When B₆Ba₃H₂O₁₃ (Pc) is calculated with r2SCAN, the largest longitudinal piezoelectric stress constant is 0.29 C/m², the largest longitudinal piezoelectric charge coefficient is 2.7 pC/N, the largest piezoelectric shear constant d is 6.4 pC/N, the abs(d_h) is 2.0 pC/N, the maximum longitudinal piezoelectric voltage coefficient g_33* is 33.0 mV m/N and the maximum k_t² is 0.6 %. We ran r2SCAN+rVV10 and r2SCAN on Cd₃MgS₄ (P4̄3m) and found that its largest longitudinal piezoelectric stress constant is 0.39 C/m², its largest longitudinal piezoelectric charge coefficient is 7.6 pC/N, its largest piezoelectric shear constant d is 13.1 pC/N, its abs(d_h) is 0.0 pC/N, its maximum longitudinal piezoelectric voltage coefficient g_33* is 99.6 mV m/N and its maximum k_t² is 2.2 %. When AgCd2AlS4 (I-42m) is calculated with r2SCAN, the largest longitudinal piezoelectric stress constant is 0.37 C/m², the largest longitudinal piezoelectric charge coefficient is 6.9 pC/N, the largest piezoelectric shear constant d is 13.8 pC/N, the abs(d_h) is 0.0 pC/N, the maximum longitudinal piezoelectric voltage coefficient g_33* is 86.7 mV m/N and the maximum k_t² is 1.7 %. We ran r2SCAN and HSE06 on Au₃C₆CoKN₆ (P312) and found that its largest longitudinal piezoelectric stress constant is 0.06 C/m², its largest longitudinal piezoelectric charge coefficient is 7.7 pC/N, its abs(d_h) is 0.0 pC/N, its maximum longitudinal piezoelectric voltage coefficient g_33* is 200 mV m/N, its maximum k_t² is 0.3 % and its maximum effective transverse piezoelectric coefficient e_31,f is 0.13 C/m². When AlIrMgZr (F4̄3m) is calculated with r2SCAN, the largest longitudinal piezoelectric stress constant is 1.48 C/m², the largest longitudinal piezoelectric charge coefficient is 7.2 pC/N, the largest piezoelectric shear constant d is 12.5 pC/N, the abs(d_h) is 0.0 pC/N, the maximum longitudinal piezoelectric voltage coefficient g_33* is 21.8 mV m/N and the maximum k_t² is 2.4 %. When BS₃Tb (Pna2₁) is calculated with r2SCAN, the largest longitudinal piezoelectric stress constant is 0.32 C/m², the largest longitudinal piezoelectric charge coefficient is 3.0 pC/N, the largest piezoelectric shear constant d is 7.4 pC/N, the abs(d_h) is 2.7 pC/N, the maximum longitudinal piezoelectric voltage coefficient g_33* is 26.3 mV m/N and the maximum k_t² is 0.8 %. When AsCd₂P₃Si₂ (C2) is calculated with r2SCAN, the largest longitudinal piezoelectric stress constant is 0.14 C/m², the largest longitudinal piezoelectric charge coefficient is 1.2 pC/N, the largest piezoelectric shear constant d is 3.2 pC/N, the abs(d_h) is 0.1 pC/N, the maximum longitudinal piezoelectric voltage coefficient g_33* is 11.1 mV m/N and the maximum k_t² is 0.1 %. We ran r2SCAN+rVV10 and r2SCAN on FH₆NaO₆Te (R3) and found that its largest longitudinal piezoelectric stress constant is 0.71 C/m², its largest longitudinal piezoelectric charge coefficient is 7.2 pC/N, its largest piezoelectric shear constant d is 6.4 pC/N, its abs(d_h) is 8.7 pC/N, its maximum longitudinal piezoelectric voltage coefficient g_33* is 115 mV m/N and its maximum k_t² is 8.8 %.